Mn2MoS4Se2 (P3m1, trigonal) was studied in rev-vdW-DF2, where its formation energy from the elements equals -0.6 eV atom⁻¹.

Within PBEsol+DMFT, BaRhTeO6 (P312) is found to have a theoretical band-gap energy of 0.3 eV.